## HfSiO4 (I41/amd), V substituting for Si, 1 in 8
PBEsol+SOC results
total spin moment m_s of the cell: 0.999 μB
largest local spin magnetic moment μ_spin: 0.864 μB
max. abs. orbital moment on a single atom: 0.030 μB

## zinc indium selenide, Li_Zn in a sheet, site fraction 1/4
HSE06 results
remark: doubtful
total spin moment m_s of the cell: 0.000 μB
largest local spin magnetic moment μ_spin: 0.000 μB

## monoclinic Y₃Cu₄Si₄ (#12), Co_Cu, site fraction 1/12
r²SCAN results
remark: doubtful
total spin moment m_s of the cell: 1.78 μB
largest local spin magnetic moment μ_spin: 1.566 μB

## orthorhombic AgNCO (#63), Si_O, doped with 12.5% silicon
TASK results
total spin moment m_s of the cell: 1.998 μB
largest local spin magnetic moment μ_spin: 0.362 μB

## wurtzite magnesium selenide, Ag_Mg, site fraction 1/24
r2SCAN+D3(BJ) results
total spin moment m_s of the cell: 1 μB
largest local spin magnetic moment μ_spin: 0.248 μB

## CrF5 (Pbcm), Cl substituting for F (site 3 of 4), 1 in 20
TASK results
total spin moment m_s of the cell: 4 μB
largest local spin magnetic moment μ_spin: 1.354 μB

## rhombohedral Sr₂PAt (#166), neutral v_Sr, supercell of 28 atoms
r²SCAN results
total spin moment m_s of the cell: 2 μB
largest local spin magnetic moment μ_spin: 0.233 μB

## cubic Mg₃ZnO₄ (#215), N_O, site fraction 1/16
N12 results
total spin moment m_s of the cell: 1 μB
largest local spin magnetic moment μ_spin: 0.572 μB

## hexagonal silicon dioxide (#182), Mg_Si, site fraction 1/12
r²SCAN results
total spin moment m_s of the cell: 2 μB
largest local spin magnetic moment μ_spin: 0.379 μB

## monoclinic Ga₆Al₂NP₇ (#8), neutral v_Al (site 2 of 2), supercell of 48 atoms
r²SCAN results
remark: doubtful
total spin moment m_s of the cell: 1 μB

## chalcopyrite cadmium germanium diarsenide, Fe_Ge, site fraction 1/8
r²SCAN results
total spin moment m_s of the cell: 4 μB
largest local spin magnetic moment μ_spin: 3.317 μB

## Mg2AgInSe4 (I-42m), Au substituting for Mg, 10% Au
r²SCAN results
total spin moment m_s of the cell: 1 μB
largest local spin magnetic moment μ_spin: 0.220 μB